Calculated properties

1. clean (100) surface of TiN, inhibitor layer of diethyl sulfide (bound by Et2S → C2H5S* + C2H5*), 1.78 nm² cell, 0.6 molecules per nm²: r2SCAN+rVV10 van der Waals surface coverage 0.23, diameter of the largest opening between the molecules 9.9 Å, average layer height above the surface, taken at the molecules' uppermost atoms 4.1 Å
2. bare W(110) surface, inhibitor layer of p-toluidine (bound by toluidine → C7H8N* + ½ H2), 1.48 nm² cell, 0.7 molecules per nm²: r2SCAN+rVV10 van der Waals surface coverage 0.31, diameter of the largest opening between the molecules 7.2 Å, average layer height above the surface, taken at the molecules' uppermost atoms 2.9 Å
3. amorphous HfO2 with 6.7 F per nm², inhibitor layer of (dimethylamino)trimethylsilane (bound by SiMe3(NMe2) + F* → C2H6N* + SiC3H9F), 1.19 nm² cell, 0.8 molecules per nm²: r2SCAN+rVV10 (remark: one patch of a glass that a learned potential made; the slab has a lower form; this layer may not form) van der Waals surface coverage 0.18, diameter of the largest opening between the molecules 9.2 Å, average layer height above the surface, taken at the molecules' uppermost atoms 1.4 Å